Computed values

## PbSnSTe (space group P21/m), (110) surface, 11.0 Å film
r²SCAN+rVV10 results
E_vac − E_VBM: 4.58 eV

## (110) TaW₅ surface (space group C2/m, monoclinic), d_slab = 12.0 Å
EAM (force field) results
surface energy: 2.88 J/m2

## (110) Cs₄CrTe₄ surface (space group I4̄2m, tetragonal), d_slab = 21.2 Å
r²SCAN results
surface energy: 0.21 J/m2

## gamma′-Ni₃Al (space group Pm3̄m, cubic), V(Ni)⁰, 32-atom cell, Ni-rich growth conditions
r²SCAN results
energy of formation: 1.88 eV

## Cd7S4Se3 (space group R3m)
PBEsol results
unit cell dimension a: 4.194 Å
unit cell dimension c: 72.03 Å

## ZnVAlO₄ (space group Imma, orthorhombic), Mg(V), 1 in every 4 substituted
r²SCAN results
unit cell dimension a: 5.756 Å
unit-cell edge length b: 5.813 Å
unit cell dimension c: 8.322 Å
average distance from the impurity site to the 6 nearest atoms: 2.047 Å
relative change in volume per atom: -0.896 %

## CsKOs₂F₁₂ (space group R3̄m, rhombohedral)
r²SCAN results
cell volume per atom: 16.7 Å³/atom

## YPdGa₂ (space group Cmcm, orthorhombic), Cd(Ga), 1 in every 16 substituted
PBEsol results
density of states N(E) averaged over approximately E_F ± 0.4 eV: 0.454 states/eV per atom